C3PbSc6Tl2Y3 in P-3m1
functional: r2SCAN meta-GGA
volume per atom: 20.4 Å3/atom

PdTe4Zr in Pc
functional: r2SCAN meta-GGA
volume per atom: 30.1 Å3/atom